At the DFT-HSE06 level, SnSi$_{3}$ (space group Pmmn) shows a calculated band gap E$_{g}$ of 0.8 eV.